Calculated properties

1. bare TiN(100), reaction [C4H9S]* + Mo(cht)(CO)3 → [C4H9S]Mo(cht)(CO)2* + CO (Mo(cht)(CO)3 = tricarbonyl(cycloheptatriene)molybdenum) at a full inhibitor layer of butanethiol (bound by BuSH → C4H9S* + ½ H2; 5.6 per nm²), 1.78 nm² cell, gas at 10 Pa: transition-state theory on optB88-vdW//r²SCAN+rVV10 (remark: not checked against measurements; from a constrained structure, not a true saddle; its electronic state is in doubt; the final products' energy is unknown; the reference layer relaxed to a lower form; with estimated vibrations) log10 of the net rate per site in s⁻¹, ignoring competing reactions (150 °C) -61.2, log10 of the net rate per site in s⁻¹, ignoring competing reactions (250 °C) -50.1, log10 of the net rate per site in s⁻¹, ignoring competing reactions (350 °C) -42.6
2. β-Si<sub>3</sub>N<sub>4</sub>(0001) with 6.0 OH/nm² and 6.0 NH/nm², reaction O-H* + Ru(EtCp)(NC4H4) → O-Ru(EtCp)* + pyrrole (Ru(EtCp)(NC4H4) = (ethylcyclopentadienyl)(pyrrolyl)ruthenium), surface cell area 1.50 nm², p = 10 Pa: transition-state theory on r²SCAN+rVV10 (remark: this method missed its lab check on sticking probabilities; the slab has a lower form) log10 of the net rate per site in s⁻¹, ignoring competing reactions (150 °C) -7.6, log10 of the net rate per site in s⁻¹, ignoring competing reactions (250 °C) -5.4, log10 of the net rate per site in s⁻¹, ignoring competing reactions (350 °C) -4.0, log10 of the net rate per site in s⁻¹, ignoring competing reactions (450 °C) -3.1
3. clean (0001) surface of ruthenium, reaction [CH3O3S]* + HfCl4 → Cl* + [CH3O3S]HfCl3* at a full inhibitor layer of methanesulfonic acid (bound by MeSO3H → CH3SO3* + ½ H2; 5.7 per nm²), surface cell area 1.57 nm², p = 10 Pa: transition-state theory on r²SCAN+rVV10 (remark: not checked against measurements; from a constrained structure, not a true saddle; the product can fall back, so it assumes a further step that takes 1 s; the top may be a constrained point on the way into the layer; with estimated vibrations) log10 of the net rate per site in s⁻¹, ignoring competing reactions (150 °C) -8.0, log10 of the net rate per site in s⁻¹, ignoring competing reactions (250 °C) -6.5, log10 of the net rate per site in s⁻¹, ignoring competing reactions (350 °C) -6.4
4. amorphous SiO<sub>2</sub> with 4.1×10¹⁴ OH/cm², reaction O-H* + AlCl3 → O-AlCl2* + HCl, surface cell area 1.45 nm², p = 10 Pa: transition-state theory on r²SCAN+rVV10 (remark: this method missed its lab check on sticking probabilities; one patch of a glass that a learned potential made; the adsorbed and transition states count from slightly different forms of the surface; the slab has a lower form) log10 of the net rate per site in s⁻¹, ignoring competing reactions (150 °C) 4.1, log10 of the net rate per site in s⁻¹, ignoring competing reactions (250 °C) 4.3, log10 of the net rate per site in s⁻¹, ignoring competing reactions (350 °C) 4.3, log10 of the net rate per site in s⁻¹, ignoring competing reactions (450 °C) 4.2
5. bare (110) face of NiAl, reaction MoO2Cl2 → MoOCl2* + O*, surface cell area 0.92 nm², p = 10 Pa: transition-state theory on r²SCAN+rVV10 (remark: this method missed its lab check on sticking probabilities; a structure isn't fully relaxed; other bonds change too; the product can fall back, so it assumes a further step that takes 1 s; with estimated vibrations) log10 of the net rate per site in s⁻¹, ignoring competing reactions (150 °C) -5.4, log10 of the net rate per site in s⁻¹, ignoring competing reactions (250 °C) -4.3, log10 of the net rate per site in s⁻¹, ignoring competing reactions (350 °C) -3.5, log10 of the net rate per site in s⁻¹, ignoring competing reactions (450 °C) -2.9
6. model of the native oxide film on cobalt, wurtzite CoO(0001) with bridging OH at a surface density of 5.7 nm⁻², reaction MoCl5 → MoCl4* + Cl* at a full inhibitor layer of acetylacetone (enol) (bound by Hacac + OH* → C5H7O2* + H2O; 2.8 per nm²), surface cell area 1.40 nm², p = 10 Pa: transition-state theory on r²SCAN+rVV10 (remark: not checked against measurements; a higher saddle may lie on the way; from a constrained structure, not a true saddle; its electronic state is in doubt; other bonds change too; the product can fall back, so it assumes a further step that takes 1 s; with estimated vibrations) log10 of the net rate per site in s⁻¹, ignoring competing reactions (250 °C) -2.1, log10 of the net rate per site in s⁻¹, ignoring competing reactions (400 °C) -1.5, log10 of the net rate per site in s⁻¹, ignoring competing reactions (550 °C) -1.2
7. clean (111) surface of copper, reaction Hf(NMe2)4 → C8H23HfN4* + H* (by C-H scission; Hf(NMe2)4 = tetrakis(dimethylamido)hafnium) at a full inhibitor layer of 1-hexyne (bound by BuCCH → C6H9* + ½ H2; 6.1 per nm²), less one molecule per cell,, surface cell area 1.48 nm², p = 10 Pa: transition-state theory on r²SCAN+rVV10 (remark: not checked against measurements; a surface atom is drawn up, over an unknown barrier; from a constrained structure, not a true saddle; the final products' energy is unknown; with estimated vibrations) log10 of the net rate per site in s⁻¹, ignoring competing reactions (150 °C) -41.9, log10 of the net rate per site in s⁻¹, ignoring competing reactions (250 °C) -35.0, log10 of the net rate per site in s⁻¹, ignoring competing reactions (350 °C) -30.2
8. clean (110) surface of tungsten, reaction MoCl5 → MoCl4* + Cl* at a full inhibitor layer of 1,3-diisopropylimidazol-2-ylidene (bound by IiPr → C9H15N2* + ½ H2; 1.3 per nm²), less one molecule per cell,, surface cell area 1.48 nm², p = 10 Pa: transition-state theory on optB88-vdW//r²SCAN+rVV10 (remark: not checked against measurements; from a constrained structure, not a true saddle; with estimated vibrations) log10 of the net rate per site in s⁻¹, ignoring competing reactions (250 °C) 4.1, log10 of the net rate per site in s⁻¹, ignoring competing reactions (400 °C) 4.1, log10 of the net rate per site in s⁻¹, ignoring competing reactions (550 °C) 4.0
9. (0001) face of 4H-SiC with a single hydrogen atom on every outermost silicon, reaction Si-H* + aniline → Si-NHPh* + H2, surface cell area 0.98 nm², p = 10 Pa: transition-state theory on rev-vdW-DF2//r²SCAN+rVV10 (remark: this method missed its lab check on sticking probabilities; on the hexagonally stacked one of this polytype's two terraces) log10 of the net rate per site in s⁻¹, ignoring competing reactions (150 °C) -19.6, log10 of the net rate per site in s⁻¹, ignoring competing reactions (250 °C) -16.1, log10 of the net rate per site in s⁻¹, ignoring competing reactions (350 °C) -13.6, log10 of the net rate per site in s⁻¹, ignoring competing reactions (450 °C) -11.8
10. clean (0001) surface of cobalt, reaction Mo(NMe2)4 → Mo(NMe2)3* + NMe2* (Mo(NMe2)4 = tetrakis(dimethylamido)molybdenum), surface cell area 0.84 nm², p = 10 Pa: transition-state theory on r²SCAN+rVV10 (remark: this method missed its lab check on sticking probabilities; crowded by its periodic images; the product can fall back, so it assumes a further step that takes 1 s) log10 of the net rate per site in s⁻¹, ignoring competing reactions (150 °C) 1.7, log10 of the net rate per site in s⁻¹, ignoring competing reactions (250 °C) 1.6, log10 of the net rate per site in s⁻¹, ignoring competing reactions (350 °C) 1.5, log10 of the net rate per site in s⁻¹, ignoring competing reactions (450 °C) 1.4
11. amorphous HfO<sub>2</sub> with 6.7×10¹⁴ OH/cm², reaction O-H* + HfCl4 → O-HfCl3* + HCl at a full inhibitor layer of iodoethane (bound by EtI → C2H5* + I*; 1.7 per nm²), less one molecule per cell,, surface cell area 1.19 nm², p = 10 Pa: transition-state theory on r²SCAN+rVV10 (remark: not checked against measurements; one patch of a glass that a learned potential made; with estimated vibrations) log10 of the net rate per site in s⁻¹, ignoring competing reactions (150 °C) -5.0, log10 of the net rate per site in s⁻¹, ignoring competing reactions (250 °C) -1.5, log10 of the net rate per site in s⁻¹, ignoring competing reactions (350 °C) 0.8
12. amorphous InGaZnO4 with 6.9 OH per nm², reaction O-H* + Hf(NMe2)4 → O-Hf(NMe2)3* + HNMe2 (Hf(NMe2)4 = tetrakis(dimethylamido)hafnium), 1.16 nm² cell, gas at 10 Pa: transition-state theory on optB88-vdW//r²SCAN+rVV10 (remark: r2SCAN+rVV10 missed its lab check on sticking probabilities; a lower path may exist; a lower, reacted state exists; one patch of a glass that a learned potential made; the slab has a lower form) log10 of the net rate per site in s⁻¹, ignoring competing reactions (150 °C) 3.8, log10 of the net rate per site in s⁻¹, ignoring competing reactions (250 °C) 4.1, log10 of the net rate per site in s⁻¹, ignoring competing reactions (350 °C) 4.0, log10 of the net rate per site in s⁻¹, ignoring competing reactions (450 °C) 4.0